At the rev-vdW-DF2 level, CCHCO adsorbed on Rh(111) shows a shortest C–Rh bond length between adsorbate and surface of 1.94 angstrom, a shortest O–Rh bond length between adsorbate and surface of 2.15 angstrom, a d_max(C-C) within the adsorbate of 1.46 angstrom, a C–H bond distance in the adsorbate of 1.10 angstrom and a C–O bond distance in the adsorbate of 1.28 angstrom.